crystal  space group  case  observed  theory  remark  result
Sn3Si2  Cm  -1% biaxial strain in the (001) plane  -  GGA-PBEsol  -  volume 28 Å3/atom
Zr₂Ti₂CoPt  C2/m  biaxial ε_∥ = +1%, (100) plane  -  GGA-PBEsol  -  longest Co bond length in the first coordination shell 2.663 Å; strain component in the direction normal to (100) -1.024 %
LaBi₂Pb  P4/mmm  -  -  GGA-PBEsol  -  bulk modulus K 56 GPa
Zr₄S₅Se₃  P3m1  -  -  PET-OMat-S+D3(BJ) (machine-learned potential)  -  c44 14.93 GPa; Poisson's ratio (Voigt–Reuss–Hill average) 0.220
Ta₂VC₃  Immm  -  -  LDA  -  DOS within ~0.2 eV of E_F 0.441 states/eV per atom
chalcopyrite ZnSiAs₂  I4̄2d  biaxial ε_∥ = -3%, (001) plane  -  GGA-PBEsol  without LO-TO splitting  top zone-centre optical mode 407 cm^-1
cuprostibite (Cu₂Sb)  -  -  formation enthalpy = -12.6 kJ/mol, or -0.0435 eV/atom (298 K)  vdW-DF-cx  doubtful: it includes the strain energy of another functional's geometry  E_f 0.1 eV per atom
BiSbSeTe₂  -  two-dimensional crystal, uniaxial strain ε_yy = +4.5%, y in-plane and ⊥ shortest lattice vector  -  PBE+D3(BJ)  -  electron affinity 4.7 eV
ScN  F-43m  on the lattice of GaN  unstrained ScN (rock-salt, Fm-3m): smallest direct gap = 2.1 eV  HSE  -  computed E_g^dir 3.534 eV
W₇Ta  C2/m  -  -  GGA-PBE  -  computed band gap 0.0 eV
NaIn₃  Pm3̄m  -  -  vdW-DF-cx  -  Voigt–Reuss–Hill shear modulus 13.60 GPa; Young's modulus (Voigt–Reuss–Hill average) 35.84 GPa; c11 47.33 GPa; c12 25.47 GPa; c44 15.74 GPa; Poisson's ratio (Voigt–Reuss–Hill average) 0.318
Li₂WO₄  Fd3̄m  biaxial ε_∥ = +2.4%, (001) plane  unstrained Li2WO4 (R-3): optical gap = 4.1 eV (direct allowed Tauc fit, UV-Vis Kubelka-Munk Tauc plot)  optB88-vdW  -  computed band gap 4.5 eV
CrN  I4/mmm  at 2.5 GPa  CrN (phase not stated) at ambient pressure: ordered moment = 2.36 μB (for Cr, 4.2 K, low-temperature distorted phase, neutron diffraction)  GGA-PBE  -  highest spin magnetic moment among all atomic sites 2.039 Bohr magnetons
PbRuO4  P-421m  -3% biaxial strain in the (100) plane, other dimensions held  -  GGA-PBE  doubtful: the average over energy may be far from the value at the Fermi level itself, and can even change the other way  DOS within ~0.4 eV of E_F 0.413 states/eV per atom
MoS₂  -  two-dimensional crystal  -  GGA-PBE  doubtful  hole effective mass m_h* harmonically averaged over directions 3.061 m₀
Pb2SnTiO6  Fm-3m  -0.75% biaxial strain in the (001) plane  -  GGA-PBE  -  computed band gap 2.5 eV